Y5Sb4Te (Immm, orthorhombic) was studied in r2SCAN+rVV10, where its minimum yttrium–antimony bond distance d_min equals 3.03 Å and its minimum yttrium–tellurium bond distance d_min equals 3.09 Å.